Relaxed structures from a DFT study of the reaction B-N + CH3OH → B-OCH3 + H-N of one molecule with one B-N bond in amorphous SiBCN with 8% H (modelled as Si28B24N54C8H10)

They can include metastable forms, forms that only their symmetry keeps from distorting, and reference structures, such as a clean host or a free molecule. Many lattices were held, and may come from another functional. Learned potentials proposed many of the starting structures, and made any amorphous part.

A cell of the film with the gas or its products, at a minimum along the reaction's path (24 B, 9 C, 14 H, 54 N, 1 O and 28 Si atoms), relaxed in r2SCAN+rVV10:
130
Lattice="10.8446 0.0363 -0.2325 0.0377 11.1321 0.0623 -0.2344 0.0622 10.9848" pbc="T T T"
N 6.221 0.437 0.143
H 8.73 0.949 0.246
N 4.546 4.076 0.177
N 8.001 6.833 0.217
B 2.145 7.199 0.306
Si 3.349 2.827 0.427
N 4.048 1.267 0.453
N 8.348 1.814 0.618
C 7.317 4.049 0.607
N 3.567 7.648 0.552
H 0.147 7.662 0.814
B 5.785 4.548 0.919
N 1.102 7.981 0.98
C 1.323 11.034 1.101
B 6.187 9.003 1.352
Si 5.21 0.362 1.524
Si 7.265 6.684 1.737
N 5.743 5.719 1.801
N 5.044 9.785 1.818
Si 1.165 9.405 1.999
N 2.601 2.605 2.065
B 8.07 4.26 2.061
Si 3.897 8.487 2.13
Si 1.63 1.191 2.219
Si 7.742 1.639 2.233
N 6.949 8.27 2.337
N 8.559 0.227 2.64
N 8.224 5.607 2.622
N 6.07 1.199 2.718
H 2.848 5.072 2.688
N 2.619 9.276 2.897
N 10.777 9.628 2.947
N 8.359 3.135 2.953
H 7.997 10.606 3.028
H 0.857 5.057 3.236
N 3.55 4.699 3.326
Si 4.909 5.722 3.294
N 0.354 1.386 3.356
N 4.377 7.351 3.409
Si 10.129 11.183 3.36
Si 3.272 3.043 3.654
H 10.67 6.337 3.716
H 1.611 6.58 3.83
B 6.714 8.32 3.774
C 0.813 5.848 3.991
Si 7.659 5.75 4.227
B 2.764 9.956 4.226
Si 5.33 0.893 4.295
C 3.55 0.157 4.459
B 0.605 2.248 4.503
N 6.038 5.088 4.505
N 4.681 2.553 4.603
N 7.424 7.39 4.58
N 5.701 9.02 4.576
Si 8.75 3.287 4.672
B 4.62 8.085 4.669
N 1.968 2.695 4.789
Si 0.04 9.236 4.926
H 1.391 4.283 5.135
N 8.87 4.98 5.097
C 9.961 10.842 5.121
N 10.362 2.654 5.276
H 3.359 4.848 5.345
O 0.971 5.204 5.297
C 1.797 9.131 5.345
N 7.296 2.759 5.395
Si 5.801 3.629 5.429
N 10.138 7.925 5.426
N 6.677 11.106 5.353
H 10.698 7.09 5.528
H 7.017 7.423 5.515
B 6.057 9.833 5.701
Si 2.749 1.356 5.81
N 3.926 7.91 5.89
Si 8.362 10.825 5.924
B 2.476 7.88 6.054
H 7.379 2.125 6.178
N 1.367 0.4 6.338
N 3.113 4.876 6.324
B 9.062 7.96 6.342
Si 10.52 0.968 6.399
B 2.002 10.193 6.447
B 8.922 5.311 6.492
B 1.824 5.522 6.716
N 8.398 9.221 6.672
Si 10.685 3.544 7.044
N 8.721 6.657 7.015
N 8.809 0.887 7.051
N 5.21 3.785 7.095
N 5.844 9.393 7.123
N 2.093 6.958 7.158
N 9.114 4.113 7.325
B 3.998 4.596 7.354
Si 4.292 8.772 7.355
N 3.074 9.99 7.384
H 5.689 0.558 7.613
C 3.391 1.808 7.585
B 4.925 2.42 7.567
N 6.035 1.51 7.728
N 0.989 4.698 7.748
N 0.253 2.055 7.976
Si 7.365 9.281 7.988
B 3.142 6.727 8.211
Si 7.678 1.262 8.315
B 8.144 6.619 8.326
Si 3.272 0.122 8.392
B 8.342 4.015 8.539
Si 1.791 2.061 8.725
C 3.484 5.239 8.746
N 3.978 7.812 8.727
N 7.659 7.865 8.932
N 7.933 5.332 8.991
N 7.482 10.701 9.011
N 7.988 2.767 9.261
Si 1.841 4.806 9.319
N 1.895 0.434 9.429
N 4.604 10.958 9.452
B 4.383 5.056 10.006
Si 6.145 10.422 10.037
N 1.96 3.185 10.066
N 5.449 6.033 10.14
Si 4.649 7.601 10.307
B 7.277 7.912 10.317
Si 7.085 5.529 10.422
B 4.7 0.746 10.476
N 1.41 6.093 10.487
H 0.391 6.1 10.587
B 1.529 0.159 10.696
B 7.688 2.882 10.73
C 6.075 8.767 10.785

A cell of the film after the reaction (24 B, 9 C, 14 H, 54 N, 1 O and 28 Si atoms), relaxed in r2SCAN+rVV10:
130
Lattice="10.8446 0.0363 -0.2325 0.0377 11.1321 0.0623 -0.2344 0.0622 10.9848" pbc="T T T"
N 6.221 0.448 0.117
H 8.729 0.954 0.218
N 4.568 4.063 0.153
N 8.008 6.848 0.197
B 2.169 7.216 0.314
N 4.043 1.255 0.444
Si 3.366 2.818 0.415
N 3.587 7.666 0.542
N 8.352 1.822 0.591
C 7.332 4.06 0.583
H 0.168 7.684 0.795
B 5.8 4.556 0.893
N 1.12 8.014 0.957
C 1.277 11.063 1.063
B 6.195 9.012 1.333
Si 5.218 0.363 1.504
Si 7.265 6.694 1.714
N 5.738 5.727 1.77
N 5.055 9.792 1.799
N 2.591 2.609 2.039
B 8.07 4.264 2.042
Si 1.17 9.435 1.982
Si 1.54 1.257 2.137
Si 3.901 8.507 2.116
Si 7.744 1.643 2.209
N 6.948 8.276 2.321
N 8.567 0.235 2.613
N 8.21 5.611 2.601
N 6.078 1.19 2.699
H 2.779 5.087 2.731
N 8.349 3.137 2.935
N 2.627 9.312 2.869
N 10.789 9.663 2.928
H 8.014 10.598 2.98
Si 4.882 5.726 3.249
Si 10.095 0.078 3.285
N 0.335 1.435 3.333
N 3.526 4.702 3.308
N 4.366 7.359 3.389
Si 3.266 3.038 3.629
H 10.67 6.074 3.659
H 0.976 4.696 3.826
B 6.699 8.325 3.757
H 1.57 6.359 4.103
Si 7.621 5.753 4.197
B 2.78 9.95 4.223
Si 5.334 0.876 4.277
C 0.756 5.651 4.316
C 3.6 0.1 4.495
B 0.618 2.287 4.499
N 4.686 2.546 4.545
N 5.998 5.096 4.47
N 7.392 7.388 4.562
N 5.688 9.026 4.559
Si 8.737 3.298 4.657
B 4.613 8.085 4.652
N 2.018 2.607 4.785
Si 0.035 9.243 4.899
N 8.803 4.98 5.073
C 9.969 10.866 5.103
N 10.371 2.69 5.25
C 1.794 9.108 5.332
N 6.683 11.109 5.335
N 7.275 2.775 5.383
Si 5.775 3.629 5.367
H 10.595 7.067 5.398
N 10.088 7.947 5.351
H 3.337 5.352 5.482
H 6.991 7.421 5.499
O 0.576 5.464 5.714
B 6.051 9.84 5.683
Si 2.753 1.273 5.78
H 2.626 3.921 5.833
N 3.929 7.875 5.881
Si 8.367 10.84 5.902
H 7.331 2.104 6.136
B 2.471 7.866 6.051
N 2.92 4.826 6.26
B 9.05 7.984 6.298
N 1.364 0.365 6.35
Si 10.524 0.986 6.38
B 1.989 10.155 6.449
B 8.914 5.334 6.453
N 8.399 9.245 6.652
B 1.593 5.566 6.764
N 8.807 0.91 7.024
Si 10.697 3.594 6.999
N 5.113 3.801 7.025
N 8.713 6.68 6.979
N 5.838 9.396 7.104
N 2.125 6.945 7.175
N 9.119 4.139 7.288
Si 4.296 8.757 7.344
B 3.927 4.578 7.367
N 3.061 9.958 7.392
B 4.891 2.423 7.536
H 5.678 0.59 7.612
C 3.378 1.8 7.558
N 6.023 1.545 7.705
N 0.264 2.089 7.924
N 0.971 4.702 7.879
Si 7.366 9.298 7.964
B 3.156 6.715 8.202
Si 7.678 1.288 8.286
B 8.153 6.64 8.294
Si 3.255 0.112 8.376
B 8.36 4.038 8.507
Si 1.784 2.072 8.7
C 3.504 5.211 8.726
N 4.003 7.789 8.718
N 7.669 7.885 8.911
N 7.946 5.352 8.963
N 7.472 10.727 8.978
N 7.999 2.787 9.233
N 1.874 0.441 9.401
Si 1.857 4.804 9.368
N 4.596 10.966 9.43
B 4.417 5.037 9.983
Si 6.144 10.435 10.011
N 1.984 3.174 10.065
N 5.463 6.03 10.123
Si 4.667 7.604 10.3
B 7.29 7.928 10.294
Si 7.107 5.54 10.4
B 4.695 0.748 10.458
N 1.452 6.088 10.528
H 0.432 6.084 10.622
B 1.495 0.172 10.662
B 7.7 2.895 10.704
C 6.086 8.779 10.764

A cell of the film with the gas or its products, at a minimum along the reaction's path (24 B, 9 C, 14 H, 54 N, 1 O and 28 Si atoms), relaxed in r2SCAN+rVV10:
130
Lattice="10.8446 0.0363 -0.2325 0.0377 11.1321 0.0623 -0.2344 0.0622 10.9848" pbc="T T T"
N 6.265 0.434 0.041
N 4.555 4.092 0.119
H 8.76 0.987 0.166
N 8.024 6.819 0.156
B 2.171 7.238 0.229
N 4.101 1.278 0.349
Si 3.381 2.824 0.406
N 8.354 1.844 0.529
C 7.306 4.066 0.527
N 3.594 7.656 0.492
H 9.64 5.499 0.67
H 0.164 7.723 0.683
B 5.806 4.531 0.878
N 1.119 8.024 0.871
O 9.846 4.596 1.001
C 1.531 11.044 1.139
B 6.208 9.019 1.284
Si 5.263 0.372 1.42
H 0.991 5.041 1.517
N 5.748 5.715 1.742
Si 7.255 6.689 1.684
N 5.056 9.801 1.733
B 8.305 4.323 1.887
Si 1.207 9.418 1.923
N 2.747 2.558 2.062
C 0.16 4.632 2.095
Si 3.931 8.483 2.068
Si 7.802 1.693 2.162
N 6.954 8.286 2.275
Si 1.956 1.046 2.424
H 0.376 3.605 2.372
N 8.641 0.291 2.567
N 6.122 1.196 2.622
N 8.248 5.671 2.569
H 10.778 5.291 2.736
H 8.105 10.613 2.846
N 8.443 3.169 2.868
H 2.711 5.238 2.943
N 2.625 9.188 2.861
N -0.028 9.623 3.096
Si 10.17 0.1 3.229
Si 4.908 5.726 3.242
N 3.523 4.764 3.332
N 4.421 7.362 3.344
N 0.487 1.374 3.352
Si 3.313 3.11 3.616
B 6.686 8.328 3.712
Si 5.359 0.905 4.177
Si 7.67 5.761 4.152
B 2.745 9.883 4.156
C 3.465 0.17 4.261
N 6.059 5.086 4.43
B 0.676 2.282 4.469
N 4.728 2.547 4.502
N 7.368 7.391 4.533
N 5.669 9.047 4.508
Si 8.788 3.318 4.573
B 4.618 8.08 4.611
N 2.053 2.668 4.761
Si 0.037 9.223 4.823
N 8.924 5.012 5.011
H 10.412 6.969 4.963
C 9.987 10.847 5.047
N 10.412 2.699 5.222
N 10.071 7.893 5.207
N 7.33 2.802 5.323
Si 5.81 3.638 5.339
C 1.791 9.092 5.303
N 6.671 11.118 5.281
H 6.937 7.407 5.457
B 6.066 9.841 5.631
Si 2.741 1.328 5.743
H 2.641 4.057 5.696
N 3.934 7.874 5.842
Si 8.381 10.832 5.836
B 2.486 7.85 6.015
H 7.433 2.147 6.086
N 2.908 4.882 6.239
B 9.067 7.944 6.209
N 1.375 0.373 6.301
Si 10.534 0.967 6.331
B 8.935 5.315 6.414
B 2.009 10.169 6.391
N 8.454 9.224 6.591
B 1.849 5.562 6.945
N 8.731 6.661 6.926
N 8.816 0.903 6.963
Si 10.681 3.541 6.98
N 5.103 3.798 6.967
N 5.888 9.367 7.044
N 9.109 4.115 7.243
B 3.909 4.626 7.239
N 2.104 6.99 7.19
Si 4.329 8.767 7.285
N 3.12 9.998 7.29
H 5.685 0.597 7.547
C 3.386 1.797 7.521
B 4.895 2.435 7.485
N 6.032 1.55 7.646
N 0.897 4.767 7.765
N 0.273 2.064 7.918
Si 7.417 9.285 7.906
Si 7.679 1.284 8.226
B 8.173 6.632 8.246
B 3.168 6.762 8.214
Si 3.281 0.113 8.334
B 8.346 4.029 8.462
Si 1.793 2.04 8.701
C 3.485 5.254 8.682
N 4.012 7.846 8.683
N 7.948 5.35 8.915
N 7.714 7.881 8.869
N 7.503 10.715 8.911
N 7.986 2.784 9.175
Si 1.845 4.807 9.315
N 1.928 0.428 9.404
N 4.638 10.949 9.36
B 4.397 5.061 9.947
Si 6.178 10.415 9.946
N 1.973 3.191 10.031
N 5.453 6.054 10.056
Si 7.068 5.529 10.336
H 0.408 6.27 10.334
Si 4.682 7.617 10.255
B 7.32 7.913 10.251
B 4.745 0.75 10.373
N 1.423 6.153 10.391
B 7.683 2.905 10.645
B 1.664 0.184 10.72
C 6.117 8.77 10.719

A cell of the film with the gas or its products, at a minimum along the reaction's path (24 B, 9 C, 14 H, 54 N, 1 O and 28 Si atoms), relaxed in r2SCAN+rVV10:
130
Lattice="10.8446 0.0363 -0.2325 0.0377 11.1321 0.0623 -0.2344 0.0622 10.9848" pbc="T T T"
N 6.284 0.469 0.033
N 4.569 4.101 0.113
N 8.02 6.848 0.136
H 8.793 1.012 0.176
B 2.175 7.235 0.238
N 4.106 1.29 0.346
Si 3.392 2.839 0.396
N 8.421 1.885 0.545
C 7.321 4.071 0.519
N 3.601 7.667 0.485
H 0.17 7.754 0.644
B 5.823 4.544 0.869
N 1.124 8.04 0.862
H 10.002 3.309 0.976
O 9.888 4.275 1.134
C 1.513 11.066 1.123
B 6.219 9.027 1.274
Si 5.266 0.379 1.41
H 1.062 4.462 1.709
N 5.776 5.724 1.738
Si 7.295 6.697 1.667
N 5.067 9.812 1.725
B 8.333 4.317 1.884
Si 1.212 9.433 1.912
N 2.734 2.584 2.046
H 0.014 5.865 2.137
Si 3.937 8.495 2.058
Si 7.786 1.695 2.171
C 0.123 4.783 2.158
N 6.967 8.293 2.262
Si 1.929 1.079 2.397
N 8.63 0.284 2.543
N 8.294 5.67 2.544
N 6.112 1.207 2.616
N 2.632 9.209 2.846
H 8.102 10.602 2.827
N 8.388 3.161 2.905
H 2.725 5.266 2.934
N -0.021 9.644 3.086
Si 10.161 0.114 3.213
H 0.046 4.434 3.195
Si 4.922 5.739 3.229
N 0.458 1.414 3.32
N 3.532 4.78 3.319
N 4.425 7.373 3.333
Si 3.308 3.127 3.605
B 6.699 8.33 3.697
Si 7.688 5.756 4.123
B 2.748 9.9 4.147
Si 5.351 0.919 4.174
C 3.47 0.181 4.264
N 6.069 5.095 4.416
B 0.664 2.303 4.454
N 4.72 2.563 4.495
N 7.381 7.386 4.508
N 5.685 9.047 4.502
Si 8.766 3.311 4.596
B 4.625 8.088 4.602
N 2.045 2.678 4.746
Si 0.039 9.24 4.813
H 10.415 6.986 4.947
N 8.923 5.008 5.008
C 9.985 10.866 5.032
N 10.408 2.703 5.224
N 10.072 7.909 5.194
Si 5.801 3.657 5.335
C 1.793 9.106 5.294
N 6.67 11.133 5.269
N 7.311 2.811 5.351
H 6.951 7.392 5.432
B 6.07 9.851 5.619
Si 2.738 1.341 5.733
H 2.635 4.067 5.697
N 3.936 7.888 5.832
Si 8.38 10.846 5.824
B 2.487 7.864 6.007
H 7.386 2.16 6.118
N 2.9 4.893 6.238
B 9.066 7.956 6.195
N 1.374 0.387 6.29
Si 10.533 0.984 6.32
B 8.935 5.324 6.406
B 2.01 10.183 6.384
N 8.448 9.236 6.574
B 1.844 5.577 6.948
N 8.731 6.672 6.912
N 8.817 0.913 6.955
Si 10.682 3.555 6.984
N 5.094 3.815 6.965
N 5.884 9.39 7.035
N 9.107 4.123 7.239
B 3.901 4.641 7.241
N 2.106 7.005 7.186
Si 4.33 8.78 7.277
N 3.12 10.009 7.286
H 5.684 0.611 7.536
C 3.385 1.809 7.513
B 4.893 2.45 7.48
N 6.032 1.564 7.642
N 0.896 4.78 7.769
N 0.272 2.075 7.918
Si 7.414 9.296 7.892
Si 7.681 1.289 8.218
B 8.167 6.643 8.232
B 3.17 6.779 8.21
Si 3.286 0.125 8.328
B 8.339 4.042 8.453
Si 1.797 2.052 8.692
C 3.481 5.273 8.686
N 4.019 7.859 8.676
N 7.702 7.892 8.849
N 7.94 5.36 8.898
N 7.506 10.727 8.9
N 7.984 2.789 9.172
Si 1.844 4.822 9.325
N 1.931 0.438 9.394
N 4.645 10.976 9.357
B 4.406 5.077 9.943
Si 6.184 10.436 9.941
N 1.974 3.197 10.028
N 5.466 6.062 10.052
Si 4.691 7.626 10.249
B 7.314 7.932 10.236
Si 7.096 5.548 10.338
B 4.756 0.779 10.366
H 0.408 6.133 10.545
N 1.428 6.116 10.453
B 7.681 2.915 10.636
B 1.658 0.196 10.706
C 6.117 8.793 10.707

A cell of the film with the gas or its products, at a minimum along the reaction's path (24 B, 9 C, 14 H, 54 N, 1 O and 28 Si atoms), relaxed in r2SCAN+rVV10:
130
Lattice="10.8446 0.0363 -0.2325 0.0377 11.1321 0.0623 -0.2344 0.0622 10.9848" pbc="T T T"
N 6.262 0.46 0.024
N 4.567 4.112 0.14
N 8.003 6.866 0.135
H 8.751 0.998 0.154
B 2.168 7.228 0.244
N 4.098 1.294 0.334
Si 3.386 2.843 0.414
N 8.344 1.858 0.509
C 7.315 4.082 0.498
N 3.596 7.67 0.486
H 0.166 7.699 0.698
B 5.843 4.524 0.882
N 1.117 8.016 0.884
O 9.736 4.529 1.017
C 1.569 11.049 1.154
H 0.925 4.612 1.322
B 6.196 9.056 1.263
Si 5.261 0.399 1.402
H 0.241 2.992 1.619
Si 7.237 6.742 1.638
B 8.497 4.289 1.711
N 5.044 9.829 1.719
C 0.107 4.06 1.796
N 5.823 5.696 1.789
Si 1.206 9.42 1.919
N 2.779 2.554 2.077
Si 3.926 8.505 2.054
Si 7.803 1.723 2.151
N 6.945 8.322 2.259
Si 2.009 1.031 2.463
N 8.651 0.321 2.552
N 6.12 1.216 2.608
N 8.307 5.768 2.568
H 9.258 6.148 2.629
N 8.441 3.196 2.849
H 8.122 10.628 2.793
H 0.169 4.235 2.891
H 2.711 5.245 2.922
N 2.621 9.184 2.868
N 10.808 9.666 2.854
Si 10.177 0.117 3.218
Si 4.908 5.744 3.245
N 3.526 4.786 3.325
N 4.435 7.38 3.329
N 0.523 1.357 3.373
Si 3.32 3.132 3.62
B 6.664 8.356 3.694
C 3.446 0.194 4.234
Si 5.357 0.924 4.16
Si 7.629 5.78 4.195
B 2.74 9.89 4.153
N 6.055 5.096 4.439
B 0.687 2.298 4.461
N 4.736 2.563 4.504
Si 8.797 3.338 4.536
N 7.345 7.419 4.524
N 5.654 9.079 4.492
B 4.611 8.102 4.598
N 2.061 2.693 4.766
Si 0.035 9.244 4.815
N 8.935 5.043 4.979
H 10.486 6.997 5.036
C 9.985 10.864 5.036
N 10.417 2.718 5.212
N 10.07 7.909 5.194
N 7.348 2.829 5.317
C 1.786 9.106 5.302
N 6.666 11.143 5.264
Si 5.818 3.637 5.353
H 6.93 7.467 5.455
B 6.056 9.87 5.616
Si 2.735 1.346 5.741
H 2.656 4.067 5.708
N 3.93 7.891 5.829
Si 8.377 10.853 5.817
B 2.483 7.862 6.011
H 7.484 2.179 6.079
N 2.922 4.897 6.246
B 9.065 7.966 6.197
N 1.372 0.389 6.3
Si 10.53 0.988 6.319
B 8.947 5.34 6.394
B 2.001 10.185 6.389
N 8.442 9.243 6.568
N 8.81 0.923 6.944
N 8.727 6.683 6.905
Si 10.687 3.558 6.971
N 5.109 3.815 6.976
B 1.858 5.572 6.951
N 5.88 9.394 7.024
N 9.115 4.143 7.221
N 2.107 7.003 7.188
B 3.917 4.645 7.253
Si 4.325 8.787 7.274
N 3.115 10.013 7.283
H 5.684 0.612 7.532
C 3.381 1.813 7.515
B 4.892 2.448 7.484
N 6.03 1.565 7.633
N 0.907 4.775 7.764
N 0.268 2.079 7.915
Si 7.409 9.307 7.886
Si 7.679 1.305 8.21
B 8.16 6.654 8.226
B 3.172 6.78 8.213
Si 3.272 0.13 8.327
B 8.349 4.056 8.441
Si 1.787 2.054 8.705
C 3.487 5.276 8.698
N 4.019 7.864 8.671
N 7.691 7.902 8.843
N 7.934 5.373 8.886
N 7.502 10.736 8.893
N 7.997 2.804 9.15
Si 1.846 4.821 9.329
N 4.636 10.973 9.342
N 1.926 0.441 9.406
Si 6.174 10.444 9.927
N 1.981 3.201 10.033
B 4.403 5.086 9.968
N 5.459 6.077 10.076
Si 4.682 7.638 10.246
B 7.3 7.946 10.229
Si 7.096 5.553 10.33
B 4.741 0.773 10.356
N 1.426 6.118 10.449
B 7.692 2.924 10.617
H 0.41 6.102 10.578
B 1.686 0.2 10.731
C 6.105 8.807 10.701

A cell of the film after the reaction (24 B, 9 C, 14 H, 54 N, 1 O and 28 Si atoms), relaxed in r2SCAN+rVV10:
130
Lattice="10.8446 0.0363 -0.2325 0.0377 11.1321 0.0623 -0.2344 0.0622 10.9848" pbc="T T T"
N 6.26 0.453 -0.004
H 8.742 0.983 0.138
N 4.59 4.097 0.103
N 8.013 6.867 0.113
B 2.173 7.223 0.211
N 4.094 1.282 0.304
Si 3.396 2.836 0.374
N 8.338 1.847 0.487
C 7.347 4.083 0.473
N 3.601 7.663 0.455
H 0.171 7.697 0.658
B 5.863 4.514 0.852
N 1.121 8.011 0.851
O 9.781 4.514 1.058
C 1.544 11.042 1.105
B 6.199 9.05 1.237
Si 5.259 0.393 1.375
H 0.88 5.047 1.554
Si 7.236 6.738 1.611
B 8.516 4.292 1.703
N 5.046 9.822 1.69
N 5.826 5.687 1.757
Si 1.205 9.416 1.887
N 2.768 2.552 2.031
Si 3.927 8.5 2.023
Si 7.798 1.722 2.129
C 0.102 4.485 2.081
H 0.46 3.469 2.239
N 6.945 8.316 2.234
Si 1.969 1.044 2.391
N 8.638 0.314 2.531
N 6.114 1.212 2.582
N 8.301 5.771 2.55
H 9.239 6.177 2.631
N 8.429 3.193 2.834
H 2.729 5.206 2.813
N 2.623 9.19 2.831
N 10.809 9.666 2.822
H 8.102 10.633 2.8
H -0.045 4.957 3.075
Si 10.169 0.114 3.186
Si 4.905 5.736 3.21
N 0.503 1.369 3.322
N 3.527 4.77 3.273
N 4.433 7.374 3.297
Si 3.318 3.117 3.581
B 6.664 8.35 3.669
Si 5.355 0.914 4.136
B 2.746 9.893 4.122
C 3.466 0.179 4.226
Si 7.62 5.775 4.175
B 0.682 2.295 4.428
N 6.045 5.09 4.41
N 4.731 2.556 4.476
Si 8.791 3.331 4.517
N 7.34 7.415 4.505
N 5.653 9.076 4.462
B 4.612 8.098 4.567
N 2.059 2.682 4.726
Si 0.039 9.241 4.783
N 8.925 5.038 4.957
H 10.491 6.995 5.005
C 9.989 10.862 5.005
N 10.419 2.717 5.181
N 10.07 7.906 5.158
N 6.672 11.136 5.237
N 7.343 2.824 5.297
Si 5.813 3.631 5.323
C 1.789 9.1 5.27
H 6.925 7.466 5.435
B 6.059 9.864 5.587
Si 2.742 1.339 5.707
H 2.663 4.064 5.673
N 3.934 7.885 5.799
Si 8.382 10.85 5.79
B 2.486 7.86 5.982
H 7.469 2.175 6.061
N 2.928 4.892 6.213
B 9.071 7.963 6.167
N 1.376 0.384 6.265
Si 10.536 0.983 6.29
B 8.949 5.337 6.37
B 2.006 10.179 6.355
N 8.45 9.24 6.542
N 8.818 0.919 6.918
Si 10.694 3.555 6.939
N 5.113 3.809 6.948
B 1.864 5.567 6.918
N 8.738 6.682 6.88
N 5.887 9.385 6.995
N 9.123 4.139 7.194
B 3.921 4.639 7.223
N 2.113 6.998 7.159
Si 4.33 8.781 7.243
N 3.119 10.005 7.252
H 5.691 0.608 7.512
C 3.387 1.807 7.483
B 4.897 2.443 7.457
N 6.037 1.562 7.611
N 0.915 4.771 7.733
N 0.276 2.076 7.882
Si 7.416 9.303 7.859
Si 7.688 1.301 8.186
B 8.174 6.652 8.201
B 3.179 6.774 8.184
Si 3.278 0.123 8.293
B 8.362 4.052 8.417
N 4.026 7.857 8.641
Si 1.796 2.05 8.669
C 3.496 5.271 8.668
N 7.701 7.899 8.819
N 7.953 5.371 8.863
N 7.506 10.731 8.866
N 8.01 2.8 9.127
Si 1.853 4.815 9.298
N 4.638 10.964 9.311
N 1.927 0.434 9.366
B 4.419 5.077 9.934
Si 6.178 10.438 9.899
N 1.99 3.195 9.999
N 5.473 6.07 10.044
Si 4.69 7.63 10.216
B 7.309 7.944 10.204
B 4.74 0.762 10.328
Si 7.112 5.553 10.304
N 1.433 6.108 10.421
H 0.416 6.088 10.549
B 7.709 2.918 10.594
B 1.672 0.189 10.685
C 6.11 8.801 10.674

A cell of the film after the reaction (24 B, 9 C, 14 H, 54 N, 1 O and 28 Si atoms), relaxed in r2SCAN+rVV10:
130
Lattice="10.8446 0.0363 -0.2325 0.0377 11.1321 0.0623 -0.2344 0.0622 10.9848" pbc="T T T"
N 6.298 0.469 0.064
N 4.643 4.091 0.091
N 8.09 6.867 0.146
H 8.806 0.976 0.164
B 2.249 7.251 0.249
N 4.121 1.28 0.385
Si 3.44 2.843 0.355
N 8.428 1.843 0.537
C 7.407 4.081 0.528
N 3.668 7.692 0.49
B 5.873 4.579 0.838
H 0.252 7.707 0.756
N 1.204 8.043 0.903
C 1.334 11.091 0.992
B 6.279 9.036 1.287
Si 5.294 0.39 1.451
N 5.814 5.754 1.714
Si 7.343 6.713 1.662
N 5.139 9.815 1.752
Si 1.251 9.47 1.924
N 2.656 2.63 1.972
B 8.148 4.286 1.986
Si 1.582 1.301 2.051
Si 3.982 8.534 2.071
Si 7.817 1.666 2.153
N 7.024 8.293 2.274
N 8.293 5.632 2.544
N 8.63 0.25 2.556
N 6.154 1.218 2.645
H 2.869 5.089 2.647
N 2.71 9.358 2.809
N 8.428 3.16 2.876
H 8.069 10.636 2.961
N 0.019 9.648 3.099
Si 10.162 0.101 3.22
N 3.614 4.704 3.226
Si 4.958 5.74 3.2
N 0.389 1.46 3.257
N 4.43 7.374 3.342
Si 3.329 3.051 3.581
H 1.058 4.708 3.708
B 6.777 8.337 3.71
H -0.058 6.075 3.798
H 1.7 6.352 3.99
Si 7.703 5.77 4.14
Si 5.412 0.909 4.227
C 0.871 5.665 4.207
B 2.87 10.006 4.16
B 0.695 2.304 4.43
N 6.085 5.114 4.406
C 3.692 0.128 4.463
N 4.758 2.569 4.493
N 7.484 7.408 4.513
N 5.757 9.024 4.518
Si 8.815 3.314 4.598
B 4.684 8.085 4.609
N 2.082 2.618 4.707
Si 0.11 9.275 4.835
N 8.89 5 5.017
C 10.046 10.889 5.042
N 10.446 2.705 5.191
H 3.229 4.817 5.248
N 7.351 2.784 5.312
Si 5.852 3.655 5.318
H 10.656 7.067 5.293
N 10.19 7.971 5.316
C 1.873 9.16 5.264
N 6.764 11.116 5.277
H 7.079 7.433 5.448
O 0.704 5.475 5.605
B 6.124 9.854 5.629
Si 2.834 1.345 5.729
N 3.991 7.874 5.846
Si 8.447 10.861 5.849
B 2.555 7.936 5.952
H 7.416 2.148 6.094
N 3.071 4.977 6.234
B 9.13 8.001 6.245
N 1.445 0.406 6.29
Si 10.604 1.022 6.318
B 8.99 5.348 6.398
B 2.073 10.209 6.385
B 1.734 5.507 6.63
N 8.482 9.263 6.601
N 8.797 6.698 6.926
N 8.89 0.929 6.972
N 5.207 3.827 6.961
N 2.119 7.051 7.145
N 5.915 9.408 7.053
Si -0.061 3.587 7.163
N 9.198 4.155 7.231
B 3.996 4.64 7.223
Si 4.367 8.792 7.291
N 3.126 9.981 7.346
C 3.466 1.826 7.51
B 4.976 2.465 7.475
H 5.756 0.621 7.555
H 1.308 7.444 7.638
N 6.106 1.573 7.654
N 1.042 4.756 7.799
N 0.348 2.124 7.865
Si 7.447 9.318 7.912
Si 7.756 1.312 8.23
B 3.302 6.724 8.204
B 8.235 6.659 8.242
Si 3.341 0.146 8.321
B 8.444 4.056 8.453
Si 1.872 2.103 8.633
C 3.574 5.252 8.67
N 4.079 7.826 8.678
N 8.034 5.372 8.912
N 7.752 7.905 8.859
N 7.551 10.746 8.923
N 8.082 2.809 9.18
N 1.953 0.468 9.338
Si 1.935 4.825 9.29
N 4.674 10.977 9.379
B 4.493 5.064 9.918
N 2.054 3.203 10.005
Si 6.225 10.457 9.959
N 5.546 6.056 10.062
B 7.375 7.949 10.245
Si 7.189 5.56 10.346
Si 4.761 7.623 10.268
B 4.773 0.767 10.403
N 1.519 6.151 10.419
H 0.5 6.15 10.523
B 1.562 0.2 10.594
B 7.778 2.916 10.65
C 6.174 8.803 10.718
